- Hg4Mg8Te7SSe4 (P3m1, no. 156): MACE-MPA-0 (machine-learned potential) second-order elastic constant C44 12.71 GPa, highest Gamma-point phonon wavenumber of the calculated cell 285.7 cm⁻¹, mixing energy relative to HgMg2S2Se and HgMg2Te2Se in the P3m1 structure 1.970 meV atom⁻¹, Poisson's ratio (Voigt–Reuss–Hill average) 0.328, polycrystalline longitudinal sound velocity 3.379 km/s, transverse elastic wave velocity in the polycrystal 1.710 km/s
- vanadium niobium tungsten oxide VNbW2O10 (P4mm, no. 99), neutral oxygen monovacancy (v_O) (next to 1 Nb), pure-element reservoirs, 28-atom supercell: r2SCAN+D3(BJ) (remark: doubtful: it includes the strain energy of another functional's geometry) defect formation enthalpy ΔHf 5.9 eV